Task: estimate the PET-OMat-S (machine-learned potential) result for Pb incorporated on the Si sublattice in VSi2 in I4/mmm, #139 (substituted fraction x = 1/18).
Answer: substitution energy E_sub 3.59 eV

Task: estimate the BEEF-vdW result for In incorporated on the Sn sublattice in WSnS2Se2 in P-6m2, #187 (substituted fraction x = 1/4) (remark: doubtful: it relaxed to a cell whose proportions differ from the given one's by over 8%).
Answer: substitution energy E_sub -0.03 eV

Q: What does LDA give for Au substituting for Ru in RuIr2Cu2Al4 in C2 (1 in 4) (remark: doubtful: it includes the strain energy of another functional's geometry)?
A: The substitution energy E_sub is -0.01 eV.

Q: What does SCAN+rVV10 give for P incorporated on the S sublattice in Yb2MnS4 in I4_1/amd, #141 (substituted fraction x = 1/16) (remark: doubtful: it includes the strain energy of another functional's geometry)?
A: The substitution energy E_sub is 3.25 eV.

Task: estimate the rMS-RPBEl result for Ni incorporated on the Cu sublattice in AuCuIn in I4mm, #107 (substituted fraction x = 1/9) (remark: doubtful: it includes the strain energy of another functional's geometry).
Answer: substitution energy E_sub 0.05 eV

Q: What does SevenNet-0 (machine-learned potential) give for Co incorporated on the Ni sublattice in Ir2NiCu2Al3 in Cmm2, #35 (substituted fraction x = 1/4)?
A: The substitution energy E_sub is 0.42 eV.

Q: What does r²SCAN give for Bi incorporated on the Te sublattice (site 1 of 3) in ordered PbSe0.375Te0.625 in P2/m, #10 (substituted fraction x = 1/10)?
A: The substitution energy E_sub is 1.70 eV.

Task: estimate the PET-OMat-S (machine-learned potential) result for Al substituting for Zn (next to 2 Ag, 2 Ti and 8 Zn) in TiAgZn6 in P4/mmm (1 in 24).
Answer: substitution energy E_sub -0.03 eV

Task: estimate the r²SCAN+rVV10 result for Ru incorporated on the Fe sublattice (site 3 of 3) in Fe3PdNi4 in Pmma, #51 (substituted fraction x = 1/12) (remark: doubtful: it includes the strain energy of another functional's geometry).
Answer: substitution energy E_sub 0.68 eV

Q: What does HSE06 give for Ge substituting for Bi (next to 4 Bi and 4 La) in LaGaBi2 in P6/mmm (1 in 24) (remark: doubtful)?
A: The substitution energy E_sub is 0.81 eV.

Task: estimate the mBEEF result for Cd incorporated on the Ca sublattice in CaTl2O4 in Cmcm, #63 (substituted fraction x = 1/6) (remark: doubtful: it includes the strain energy of another functional's geometry).
Answer: substitution energy E_sub 4.53 eV

Task: estimate the HSE06+D3(BJ) result for Cl incorporated on the S sublattice (site 1 of 5) in Sn3PtS5Se3 in Pm, #6 (substituted fraction x = 1/10) (remark: doubtful: it includes the strain energy of another functional's geometry).
Answer: substitution energy E_sub 0.14 eV